Simulation summary

With HSE06-D3(BJ)//r²SCAN+rVV10, we obtain for the ligand transfer F* + BBr3 → Br* + BFBr2, which hands Br to a top Si atom (originally bonded to 3 O and 1 F) on a-SiO2 with 4.1 F/nm² (surface area of 1.45 nm² per cell) (remark: r2SCAN+rVV10 missed its lab check on barriers; one patch of a glass that a learned potential made; the surface is metastable, as it has a lower form) an activation barrier relative to the adsorbed state of 1.64 eV, an ETS − E_separated reactants of 1.00 eV, a reverse activation energy from the adsorbed products of 1.50 eV and a largest cumulative energy rise from any state to a later one on the reaction and desorption pathway of 1.64 eV.
With rev-vdW-DF2 on r²SCAN+rVV10 geometries, we obtain for the reaction Si-O + HCl → Si-Cl + H-O of one molecule with one Si-O bond in BPSG (Si28B6P4O75 model, Si:B:P = 14:3:2) (at the bond with the lowest-energy activated complex found) (remark: barely checked against measurements; the glass is a bond-switching model; probably about 0.2 eV too low, to judge by coupled cluster on molecules; a higher saddle may lie on the way) a ΔE‡ relative to the molecule's lowest minimum beside the bond of 1.21 eV.
Calculations on the reaction NH2* + MeOH → OMe* + NH3 (surface group's replacement) on amorphous Si2N2O with 1.7 NH2, 3.4 OH and 3.4 NH per nm² (in-plane supercell area of 1.18 nm²) with rev-vdW-DF2//r²SCAN+rVV10 (remark: not checked against measurements; a more strongly bound state lies off this path; its edge-sharing tetrahedra may be unusually reactive; one patch of a glass that a learned potential made; the gas binds more strongly elsewhere, from where a barrier would be higher) yield an energy barrier relative to the adsorbed reactants of 1.07 eV.
With rev-vdW-DF2//r²SCAN+rVV10, we obtain for the etch step H2O2(g) → H2O (near the surface, with no covalent bond to it) + O (on the site's neighbour Si and a further Si), with the surface's Si-Si parted (the first reaction of H2O2 near the Si-Si back bond of (*Si)2(*SiH)SiH; biaxially strained by +2%) on Si(100)-2×1 with the dangling bond of every dimer atom saturated by one H (simulation cell of 1.23 nm²) (remark: r2SCAN+rVV10 missed its lab check on barriers; another bond may react more easily) an activation barrier relative to the adsorbed reactants of 0.51 eV, an energy of the transition state with respect to the infinitely separated reactants of 0.22 eV, a reverse barrier height of 5.03 eV and an overall energy barrier (largest rise from any state to a later one) of 0.51 eV.
With HSE06-D3(BJ)//r²SCAN+rVV10, we obtain for the ligand transfer F* + B(CH3)3 → CH3* + BF(CH3)2, which hands CH3 to a top Zn atom (originally bonded to 5 F) on ZnF2 (110) (surface area of 1.65 nm² per cell) (remark: r2SCAN+rVV10 missed its lab check on barriers) an activation barrier relative to the adsorbed state of 1.03 eV, an ETS − E_separated reactants of 0.33 eV, a reverse activation energy from the adsorbed products of 0.44 eV and a largest cumulative energy rise from any state to a later one on the reaction and desorption pathway of 1.32 eV.
Calculations on the etch step (*Ge)(*GeH)2GeH + HF(g) + H2O(g) → (*GeH)2GeHF + *GeH + H2O(g) (HF breaking the Ge-Ge back bond, with H2O as the proton's relay) on H-terminated Ge(110) (one H per surface Ge atom) (simulation cell of 1.36 nm²) with RPBE//r²SCAN+rVV10 (remark: r2SCAN+rVV10 missed its lab check on barriers) yield an activation barrier relative to the adsorbed reactants of 1.85 eV, an energy of the transition state with respect to the infinitely separated reactants of 1.59 eV, a reverse activation energy relative to the adsorbed products of 0.83 eV and a max(E_later − E_earlier) over all pairs of states on the reaction pathway, desorption included of 1.85 eV.
Calculations on the reaction Sb(CH3)3(g) → Sb(CH3)2* + CH3* (dissociative adsorption; Sb(CH3)2 goes to the Sb atom and CH3 to the Ga atom) at two bonded surface atoms (bare Ga and bare Sb) on clean (110) face of GaSb (A = 1.58 nm² per surface cell) with HSE06-D3(BJ)//r²SCAN+rVV10 (remark: r2SCAN+rVV10 missed its lab check on barriers; a higher saddle may lie on the way) yield an activation barrier relative to the adsorbed state of 2.04 eV, an ETS − E(separated reactants) of 0.66 eV and an activation energy of the reverse reaction of 2.38 eV.
Calculations on the ligand transfer O* + BBr3 → O-BBr2* + Br*, which hands Br to a top Mg atom (originally bonded to 5 O) on adsorbate-free MgO(100) (surface area of 1.41 nm² per cell) with r²SCAN+rVV10 (remark: not checked against measurements; the ligand ends on another atom; the saddle may be that of another motion) yield an activation barrier relative to the adsorbed state of 0.76 eV, an ETS − E_separated reactants of -1.62 eV and an activation energy of the reverse reaction of 0.08 eV.
Calculations on the etch step COF2(g) → COF (on 1 Al and 1 O) + F (on 1 Al) (COF2 breaking its C-F bond) on adsorbate-free α-Al2O3(1-102) (simulation cell of 1.22 nm²) with r²SCAN+rVV10 (remark: not checked against measurements; no saddle was found; the barrier from the intact adsorbed state is unknown) yield a reaction barrier relative to the initial structure of the pathway of 0.00 eV.
Calculations on the reaction GaH(g) + H* → GaH2* (insertion in a surface bond) at a surface N atom on H/InN(000-1) (H adatoms at 0.75 per surface atom, 1.30 nm² cell) with r²SCAN+rVV10 (remark: not checked against measurements) yield an activation barrier relative to the adsorbed state of 1.26 eV, an ETS − E(separated reactants) of -0.46 eV and an activation energy of the reverse reaction of 1.22 eV.
With HSE06-D3(BJ)//r²SCAN+rVV10, we obtain for the reaction Cl* + H* → HCl(g) (recombinative desorption) at the two atoms of one dimer (Si-Cl and Si-H) on Ge(001)-(2×1) with its surface layer replaced by Si, otherwise H-covered (A = 2.56 nm² per surface cell) (remark: r2SCAN+rVV10 missed its lab check on barriers; no saddle was found) an activation energy of 2.95 eV.
Calculations on the reaction W-O + HCl → W-Cl + H-O of one molecule with one W-O bond in amorphous-phase WO3 (at the bond with the lowest-energy activated complex found) with r²SCAN on r²SCAN+rVV10 geometries (remark: barely checked against measurements; a learned potential made the glass; its cells are open ones, with large voids; probably about 0.2 eV too low, to judge by coupled cluster on molecules; the search is unsure in glasses with a metal; the molecule may have easier ways to react; the attacked bond doesn't fully break) yield a ΔE‡ relative to the molecule's lowest minimum beside the bond of 0.24 eV.
Calculations on the reaction Y-O + H2 → Y-H + H-O of one molecule with one Y-O bond in amorphous-phase Y2O3 (one bond selected for low ETS, r = 2.29 Å, CN(attacked Y) = 6 O, CN(leaving O) = 3 Y, θ(Y–O–Y) = 104° and 151° relative to the bond) with PBE0-D3(BJ) on r²SCAN+rVV10 geometries (remark: barely checked against measurements; a learned potential made the glass; probably about 0.2 eV too low, to judge by coupled cluster on molecules; the search is unsure in glasses with a metal; includes the molecule's move from another atom, where it may react more easily; next to no barrier is left with zero-point energy; the attacked bond doesn't fully break) yield a ΔE‡ relative to the molecule's lowest minimum beside the bond of 0.04 eV.
With r²SCAN+rVV10, we obtain for the etch step (*N)HfF3 + HCl(g) → *NH + HfClF3(g) (HCl breaking the last Hf-N back bond; once the site has reacted with 2 HF; Hf in place of the reacting Si atom; the site also has a dative bond to *NH2) on β-Si3N4(0001) with 6.0 NH2 and 6.0 NH per nm² (1.50 nm² cell) (remark: this method missed its lab check on barriers; a higher saddle may lie on the way) an activation barrier relative to the adsorbed state of 1.74 eV, an ETS − E_separated reactants of 0.62 eV, a reverse activation energy from the adsorbed products of 2.22 eV and a largest cumulative energy rise from any state to a later one on the reaction and desorption pathway of 2.27 eV.
Calculations on the reaction SiF4(g) → SiF3* + F* (dissociative adsorption; SiF3 goes to the Si atom and F to the C atom) at an atom of a step's edge and the lower terrace's nearest (bare Si and bare C) on otherwise H-passivated 4H-SiC(000-1) surface with bilayer-high steps (A = 2.62 nm² per surface cell) with HSE06-D3(BJ)//r²SCAN+rVV10 (remark: r2SCAN+rVV10 missed its lab check on barriers; a barrierless path may exist; a lower path may exist) yield an activation barrier relative to the adsorbed state of 1.11 eV, an ETS − E(separated reactants) of 0.74 eV, an activation energy of the reverse reaction of 1.59 eV and an overall energy barrier (largest rise from any state to a later one) of 1.11 eV.
Calculations on the reaction O-H* + Ta(NtBu)(NEt2)3 → O-Ta(NtBu)(NEt2)2* + HNEt2 (first ligand exchange) on hydroxylated (-111) surface of monoclinic ZrO2, bearing 4.5 bridging OH groups per square nanometre (A = 1.33 nm² per surface cell) with HSE06-D3(BJ)//r²SCAN+rVV10 (remark: r2SCAN+rVV10 missed its lab check on barriers; a barrierless path may exist) yield an activation barrier relative to the adsorbed state of 0.04 eV, an ETS − E(separated reactants) of -1.80 eV, a reverse activation energy from the adsorbed products of 1.12 eV and a max(Ej − Ei) over all states i and later states j of the reaction path, including the desorbed state of 0.27 eV.
Calculations on the ligand transfer F* + Hhfac → hfac* + HF, which hands hfac to a top Al atom (originally bonded to 5 F) on (11-20)-oriented α-AlF3 (surface area of 1.39 nm² per cell) with ωB97M-V//r²SCAN+rVV10 (remark: r2SCAN+rVV10 missed its lab check on barriers) yield an activation barrier relative to the adsorbed state of 1.34 eV, an ETS − E_separated reactants of -0.53 eV and a reverse activation energy from the adsorbed products of 0.33 eV.
Calculations on the reaction Hf-O + NH3 → Hf-NH2 + H-O of one molecule with one Hf-O bond in amorphous-phase Hf2Si2O5N2 (one scissile bond of 2.24 Å picked for a low-energy TS, attacked Hf centre bearing 6 O, departing O bearing 1 Si and 2 Hf at 98° and 142° to the scissile bond) with PBE0-D3(BJ) on r²SCAN+rVV10 geometries (remark: barely checked against measurements; a learned potential made the glass; other bonds change too; probably about 0.2 eV too low, to judge by coupled cluster on molecules; the search is unsure in glasses with a metal; includes the molecule's move from another atom, where it may react more easily) yield a ΔE‡ relative to the molecule's lowest minimum beside the bond of 0.35 eV.
With HSE06-D3(BJ)//r²SCAN+rVV10 with a ωB97M-V cluster correction, we obtain for the reaction Br* + H* → HBr(g) (recombinative desorption) at the two atoms of one dimer (Ge-Br and Sn-H) on otherwise Cl-covered Ge(001)-2×1 (2.56 nm² cell) (remark: r2SCAN+rVV10 missed its lab check on barriers) an activation energy of 1.66 eV, a reverse activation energy from the adsorbed products of 0.52 eV and a max(Ej − Ei) over all states i and later states j of the reaction path, including the desorbed state of 1.79 eV.
Calculations on the ligand transfer F* + AlCl(CH3)2 → Cl* + AlF(CH3)2, which hands Cl to a top La atom (originally bonded to 9 F; already with 2 Cl in place of as many F) on LaF3 (0001) (surface area of 1.33 nm² per cell) with r²SCAN+rVV10 (remark: this method missed its lab check on barriers; a higher saddle may lie on the way; a lower path may exist; the saddle may be that of another motion) yield an activation barrier relative to the adsorbed state of 0.61 eV, an ETS − E_separated reactants of -1.28 eV and a reverse activation energy from the adsorbed products of 1.06 eV.
Calculations on the etch step HF(g) → F (on 1 W) + H (on 1 N) (HF splitting its H-F bond, starting over W and N) on bare tetragonal W2N(001), of the β-Mo2N type (surface area of 1.46 nm² per cell) with RPBE//r²SCAN+rVV10 (remark: not checked against measurements; its electronic state is in doubt; the surface is metastable, as it has a lower form) yield an activation barrier relative to the adsorbed state of 0.23 eV, an ETS − E_separated reactants of 0.13 eV and an activation energy of the reverse reaction of 1.42 eV.
Calculations on the reaction TiCl4 → TiCl3* + Cl* (dissociative adsorption) on bare GaN(10-10) (in-plane supercell area of 0.99 nm²) with RPBE//r²SCAN+rVV10 (remark: r2SCAN+rVV10 missed its lab check on barriers; a higher saddle may lie on the way; other bonds change too; the saddle covers only a later part of the step) yield an activation energy measured from the first image of the path of 0.03 eV and a barrier height measured from the separated reactants of -1.30 eV.
With HSE06-D3(BJ)//r²SCAN+rVV10, we obtain for the etch step *Hf + *OH + HF(g) + NH3(g) → *Hf-F + H2O(g) + NH3(g) (HF turning OH into H2O, with NH3 as the proton's relay) on amorphous HfO2 (6.7 OH/nm²) (surface area of 1.19 nm² per cell) (remark: not checked against measurements; a higher saddle may lie on the way; one patch of a glass that a learned potential made; the saddle covers only a later part of the step) an ETS − EIS of 0.03 eV and an ETS − E_separated reactants of -1.51 eV.
Calculations on the ligand transfer F* + BCl3 → Cl* + BFCl2, which hands Cl to a top Al atom (originally bonded to 3 N and 3 F) on (0001) surface of AlN with an F : top-Al ratio of 3 : 4 (surface area of 1.33 nm² per cell) with r²SCAN+rVV10 (remark: this method missed its lab check on barriers; a higher saddle may lie on the way; the polar slab has an unscreened field) yield an activation barrier relative to the adsorbed state of 0.51 eV, an ETS − E_separated reactants of -1.71 eV and a reverse activation energy from the adsorbed products of 0.69 eV.
Calculations on the etch step *TiBr2 + *Br → TiBr3(g) (the Ti is an adatom, and takes Br from the terrace) on (0001) surface of titanium carrying 3.4 Br per nm² on the terrace (surface area of 1.19 nm² per cell) with r²SCAN+rVV10 (remark: not checked against measurements; a higher saddle may lie on the way; r2SCAN+rVV10's magnetism here may be an artefact) yield an activation energy of 0.14 eV and a reverse activation energy from the adsorbed products of 0.03 eV.
Calculations on the reaction Me* → CH2* + H* (ligand's decomposition on a metal; following CH4 → Me* + H) on bare Pt(111) facet (A = 1.07 nm² per surface cell) with RPBE//r²SCAN+rVV10 (remark: its electronic state is in doubt) yield an activation energy of 0.91 eV and an activation energy of the reverse reaction of 0.57 eV.